First-principles data

In₆N₅As [No. 8], V_N⁰ (site 2 of 3), 36-atom cell, from the pure elements
functional: HSE
remark: doubtful: it includes the strain energy of another functional's geometry
E_form: 1.02 eV

BaAuAl₂Ge [No. 107], V_Ba⁰, 25-atom cell, from the pure elements
functional: MACE-MPA-0 (machine-learned potential)
E_form: 2.82 eV

Mg₆In₂N [No. 225], V_In⁰, 72-atom cell, from the pure elements
functional: HSE
remark: doubtful: it includes the strain energy of another functional's geometry
E_form: 0.65 eV

TaMnRuGa [F-43m], neutral Ta vacancy, 32-atom cell, from the pure elements
functional: GGA-PBEsol
E_form: 2.70 eV